First-principles data

Task: estimate the r²SCAN result for Ge₃Si (No. 122).
Answer: crystallographic density Dx 4.63 g/cm3, energy relative to the most stable decomposition products 7 meV atom⁻¹ and atomisation energy per atom 4.07 eV atom⁻¹